Computed values

Formula  System  Method  EA [eV]
indium monotelluride (InTe)  ultrathin sheet  LDA  3.82